Computed values

Formula & Space group & System & Functional & Result \\
\hline
Ba1 Si1 & Pnma, no. 62 & (010)-oriented surface, 8.1 Å film & MVS & density of states within about 0.2 eV of the Fermi level 1.029 states/eV per atom \\
SrLaBiZrO6 & R3 & - & TASK & electron effective mass 0.98 m_e \\
Fe1 Pd2 S1 Se1 & Ima2, no. 46 & - & DFT (PBEsol) & volume 15 Å³/atom \\
YCu3Ga2 & P63/mmc & Ge substituting for Ga, 1 in 12 & DFT (PBEsol) & substitution energy -0.2 eV \\
In8 Sn1 & I4/mmm, no. 139 & - & DFT (PBEsol) & volume 25 Å³/atom \\
Al8 Mo3 & C2/m, no. 12 & Mn on the Mo site (MnMo) (12-fold site), 1 in 9 & DFT (PBEsol) & density of states within about 0.4 eV of the Fermi level 0.271 states/eV per atom; spin polarisation near the Fermi level 9.44 %; net spin moment of the cell 1.153 μB; largest spin moment on one atom 1.595 μB \\
Bi1 Cl6 Li2 Tl1 & R-3, no. 148 & neutral native Tl interstitial (Tl$_{\mathrm{i}}$), 30-atom cell & DFT (PBEsol) & calculated widest gap near the Fermi level 2.135 eV; calculated gap between filled and empty levels 0.385 eV \\
Ba1 Cl2 O8 & Fddd, no. 70 & N on the O site (NO) (2-fold site), 1 in 32 & SevenNet-0 (machine-learned potential) & substitution energy 4.1 eV \\